[GGA-PBEsol] diffusion of the substitutional Ti–V_Al complex along the [1-10]-axis Σ3 (111) symmetric tilt grain boundary of RhAl (CsCl type) (remark: not checked against measurements): segregation energy from the same defect in bulk RhAl (negative if bound) = -1.23 eV